Calculated properties

Task: estimate the DFT (r2SCAN) result for Tl5Sm2Li9 (No. 5).
Answer: ΔH_f -0.29 eV atom⁻¹

Task: estimate the DFT (PBE) result for InSiTe3 (No. 148).
Answer: magnetic moment 0.00 μB per atom

Q: What does DFT (r2SCAN) give for VOHF (No. 31)?
A: The density is 3.84 g cm⁻³ and the crystal binding energy relative to isolated atoms is 4.80 eV atom⁻¹.

Task: estimate the DFT (r2SCAN) result for BeSrO2 (No. 122).
Answer: computed E_g^dir 5.47 eV

Task: estimate the DFT (r2SCAN) result for In2PdYb (No. 63).
Answer: modulus of rigidity 29 GPa and tensile modulus 78 GPa

Task: estimate the r2SCAN0 result for KBPO4F (No. 9).
Answer: computed energy gap 9.45 eV

Task: estimate the the Bethe-Salpeter equation (on r2SCAN's bands, from HSE06's gap) result for PbLiOBr (No. 62) (gap: HSE06).
Answer: first bright exciton energy (based on the HSE06 gap) 2.93 eV

Task: estimate the DFT (PBE) result for Ir2YCa6 (No. 15).
Answer: computed energy gap 0.00 eV

Task: estimate the r2SCAN+U result for FeMnRbF6 (No. 129).
Answer: ΔH_f -2.87 eV atom⁻¹

Task: estimate the DFT (r2SCAN) result for Ba2CoRuO6 (R3m).
Answer: density 6.56 g cm⁻³, decomposition energy (negative if stable) 51 meV atom⁻¹ and crystal binding energy relative to isolated atoms 5.26 eV atom⁻¹

Task: estimate the hybrid DFT (HSE06) result for Ag3NSeO3 (No. 161).
Answer: computed energy gap 1.86 eV

Task: estimate the DFT (r2SCAN) result for CoPd2Te4 (C2/m).
Answer: ΔH_f -0.23 eV atom⁻¹